Calculated properties

* (111)-oriented cubic Sn₃Y surface, 8.1 Å thin film: DFT-PBE average DOS within approximately ±0.2 eV of the Fermi level 0.496 states/eV per atom
* Fe₃Ga intermetallic, slab cut parallel to the (111) plane, ca. 8 Å thick, outermost iron exchanged for nickel: DFT (LDA) average DOS within approximately ±0.2 eV of the Fermi level 0.861 states/eV per atom, spin polarization near E_F -56.22 %, largest atomic spin magnetic moment 2.431 μB